According to PBEsol on HSE06 geometries, a complex of substitutional Mn on the Ga site and substitutional P on the N site (Mn_Ga–P_N) in wurtzite GaN (charge +2, spin 1, about C3v symmetry, nucleus: N with 1 Mn at 1.80 Å and 3 Ga at 2.02 to 2.04 Å, 1.8 Å from the atom with the most spin, mean of 3 alike) has an isotropic hyperfine parameter A_iso of ¹⁴N of -1.72 MHz, a dipolar hyperfine coupling T of ¹⁴N (A∥ = A_iso + 2T) of -1.15 MHz, a ¹⁴N NQCC of 0.24 MHz and a Voronoi spin population of the atom of 0.008 electrons.
According to ωB97M-V/C-PCM//B3LYP-D4, the aqueous cleavage of the Sc-O bond of Sc(OH)2(H2O)-OSc(OH)2(H2O) (a cluster model of Sc2O3) by water (3 further explicit waters, in pure water, hydrolysis) (remark: this method missed its lab check; the change with temperature is unreliable; the metal has fewer neighbors than in many solids, so may react far more easily than its film; the metal may hold too few waters; ωB97M-V's barriers on metals are below measured ones; forms with a further bridge, which can be much lower, were left out) has a lg(k/s⁻¹) per bond from Eyring theory in pure H2O at 80 °C of 6.9 and a lg(k/s⁻¹) per bond from Eyring theory in pure H2O at 160 °C of 7.8.
According to r²SCAN with HSE06 band edges, interstitial H (H_i) in Zn4SeS3 (P-43m) (ordered phase of the alloy, optimal growth conditions for incorporation, H chemical potential -0.71 eV relative to its elemental reference) (remark: a lower state may be missing; not checked against measurements) has an E_form at the VBM (q = +1) of 0.44 eV, an E_form at the VBM (q = -1) of 4.21 eV and an E_form (EF at midgap) of 1.95 eV.
According to HSE, an added F atom (bonded to 2 Si at 1.67 to 2.03 Å with an angle of 146°; 0.3 Å into the amorphous Si4O5N2 from the interface) at an O vacancy with added F (charge +1; 0.3 Å into the amorphous Si4O5N2 from the interface) in a stack of Si4O5N2 on (001)-oriented Si (remark: one small model of the interface) has a F IAO charge (ground state) of -0.48 e.
According to r²SCAN, F on O's site next to In on Sn's site in rutile SnO2 (P42/mnm) (in its lowest form at each charge) (remark: not checked against measurements) has a relaxation volume in charge state 0 of 4.4 Å3, a slope of the defect formation energy versus biaxial strain in the (001) plane (tensile positive) for charge state 0 of -59 meV/% and a ∂E_form/∂ε for [100] uniaxial loading with free lateral relaxation, tensile strain positive, charge 0 of -12 meV/%.
At the HSE level, a complex of substitutional Li on the Al site and substitutional Y on the Al site (Li_Al–Y_Al) in wurtzite AlN (most favourable atomic arrangement for each defect charge) (remark: not checked against measurements) shows a thermodynamic transition level ε(-1/-2) relative to the valence band maximum at a hydrostatic volumetric strain of -1.5% of 1.943 eV, a thermodynamic transition level ε(-1/-2) relative to the valence band maximum at a hydrostatic volumetric strain of +1.5% of 1.885 eV, a (-1/-2) charge transition level above the VBM at -2% biaxial strain in the (001) plane of 2.134 eV, a (-1/-2) charge transition level above the VBM at +2% biaxial strain in the (001) plane of 1.715 eV, a thermodynamic transition level (-1/-2) relative to the valence band maximum, uniaxial stress along [100] giving -1% strain, energetically preferred orientation of 1.959 eV and a thermodynamic transition level (-1/-2) relative to the valence band maximum, uniaxial stress along [100] giving +1% strain, energetically preferred orientation of 1.871 eV.
According to r²SCAN on HSE06 geometries, a complex of substitutional Al on the Si site and substitutional Cl on the C site (Al_Si–Cl_C) in 4H-SiC (P63mc) (4H polytype, charge +1, spin 1/2, on the hexagonal site of C and the hexagonal site of Si, about Cs symmetry, nucleus: Cl with 3 Si at 2.24 to 2.48 Å and 1 Al at 2.30 Å, part of the defect, 2.48 Å from the atom with the most spin) (remark: the isotropic part lacks core polarization; in a test radical the isotropic part was over 25% off the all-electron value) has an a_iso(³⁵Cl) of 65.4 MHz and an anisotropic HFCC b for ³⁵Cl (A∥ = a_iso + 2b) of 1.84 MHz.
At the optB86b-vdW level, a bilayer of ZrSSe (S-Zr-Se from the bottom) on ZrSSe (Se-Zr-S from the bottom) sliding from AcB CaB to AcB AbC stacking (stacking notation starts at the bottom, capitals mark anions) (remark: not checked against measurements; sensitive to the choice of valence shells) shows an energy per unit area required to separate the layers of 20.59 meV Å⁻², a barrier to relative in-plane translation of the layers of 11.95 meV per unit cell, an area-normalized sliding barrier of 1.004 meV Å⁻² and a max. interlayer shear stress of 235 MPa.
According to r²SCAN on r²SCAN+rVV10 geometries, the reaction B-O + CH3OH → B-OCH3 + H-O of one molecule with one B-O bond in BPSG (Si28B6P4O75 model, Si:B:P = 14:3:2) (for one 1.36 Å bond taken as typical, with O (linking 1 B and 1 Si at 139°) displaced from the attacked B (3-fold coordinated by O)) (remark: the same calculation in r2SCAN+rVV10 missed its lab check on reaction energies; the glass is a bond-switching model) has an energy of reaction from the separated gas molecule and glass, negative when energetically favored of 0.27 eV.
At the PBEsol ΔSCF on r²SCAN+rVV10 geometries level, an N atom (bonded to 2 C and Mo, and to Ru of the surface) of intact adsorbed Mo(NtBu)2(NMe2)2 on pristine Ru(0001) (at a coverage of 0.63/nm²) (remark: its lab check passed, but had no case like this; partly dissociated, with a bond stretched by over 18%) shows a N 1s core-level binding energy relative to EF (calibrated against one experimental peak) of 398.11 eV.
At the PBEsol on HSE06 geometries level, the Al–vacancy pair (Al_C–Va_C) in diamond (C) (charge 0, spin 1/2, about Cs symmetry, nucleus: C with 4 C at 1.53 to 1.54 Å, 5.17 Å from the atom with the most spin, mean of 2 alike) shows a ¹³C isotropic hyperfine parameter a_iso of 2.55 MHz, a dipolar ¹³C hyperfine coupling constant T (A∥ = a_iso + 2T) of 0.90 MHz and a Voronoi spin population of the atom of 0.005 electrons.
At the ωB97M-V//ωB97X-D3(BJ) level, the gas-phase dissociation PtHMe(cod)⁺ → PtMe(cod)⁺ + H (cod: 1,5-cyclooctadiene) (remark: not checked against measurements) shows a dissociation energy at 0 K of 1.63 eV.